Computed values

## TiSi (Cmcm)
HSE12s results
calculated band gap: 0.00 eV
measured: TiSi (Pnma): band gap 0 eV (metallic, no gap)

## Ti₄AuGaC₂ (P-6m2)
r2SCAN+SOC results
remark: doubtful: it includes the strain energy of another functional's geometry
formation energy: -0.83 eV per atom

## DyAgPb (P63mc)
DFT-PBEsol results
formation energy: -0.46 eV per atom

## MoAl₄ (P1)
DFT-PBEsol results
remark: doubtful: it relaxed to a cell whose proportions differ from the given one's by over 8%
density of states within about 0.4 eV of the Fermi level: 0.372 states/eV per atom

## ordered Hg₀.₅Mg₀.₅Te (R3m), neutral mercury antisite on the tellurium site (HgTe) (next to 1 Hg and 3 Mg), 28-atom cell
HSE06@PBE results
calculated widest gap near the Fermi level: 1.217 eV
calculated gap between filled and empty levels: 1.217 eV

## GaBAs₂ (P3m1), selenium on the arsenic site (SeAs) (site 3 of 6), 1 in 24
DFT-r2SCAN results
lattice constant a: 3.718 Å
lattice constant c: 18.28 Å
mean distance from the doped site to its 4 nearest neighbours: 2.329 Å
change in volume per atom: 0.678 %

## (010) Sc₂InN₃ surface (C2/c), 14.4 Å film
DFT-HSE06 results
calculated smallest direct gap: 1.419 eV

## Cu2CrS4, neutral Cu vacancy in a sheet, 28-atom cell
vdW-DF2 results
remark: doubtful
net spin moment of the cell: 0.988 μB

## (100) UCu₂Ge₂ surface (I4/mmm), 7.9 Å film
optB86b-vdW results
density of states within about 0.2 eV of the Fermi level: 1.763 states/eV per atom
spin polarisation near the Fermi level: 28.62 %
largest spin moment on one atom: 2.631 μB

## NbW4 (C2/m), (110) surface, 8.5 Å film
r2SCAN+SOC results
surface energy: 3.72 J/m²

## (110) LaScZn₂ surface (P4/mmm), 4.9 Å film
DFT-PBEsol results
density of states within about 0.2 eV of the Fermi level: 1.427 states/eV per atom

## Cd₂Zn₄S₃Te₃ (P3m1), neutral vacancy on the sulfur sublattice (VS) (next to 1 Cd and 3 Zn), 48-atom cell
DFT-HSE06 results
calculated widest gap near the Fermi level: 0.453 eV
calculated gap between filled and empty levels: 0.453 eV